[PBEsol] MnSnSb2O8 (space group Cmmm, no. 65), Mn_Sb^× center, 24-atom cell (remark: not the ground state): average DOS within approximately ±0.4 eV of the Fermi level = 0.197 states/eV per atom, spin polarization near the Fermi level = 55.15 %, net μ_spin per cell = 11.69 μB, maximum site-projected spin moment = 3.651 μB
[rVV10] Pd3Nb6S16Br2 (space group Cm, no. 8), close pair: average DOS within approximately ±0.4 eV of the Fermi level = 0.244 states/eV per atom
[N12] BaSi2 (space group P6/mmm, no. 191), K_Ba center, 1 in 12: average DOS within approximately ±0.4 eV of the Fermi level = 0.479 states/eV per atom
[LDA] PtAu4 (space group I4/m, no. 87), V_Au^× center, 30-atom cell: average DOS within approximately ±0.4 eV of the Fermi level = 0.382 states/eV per atom